r²SCAN predicts that intermetallic YPdAuAg in I-4m2, No. 119 has an electronic DOS in a window of about ±0.4 eV centered on the Fermi energy of 0.432 states/eV per atom.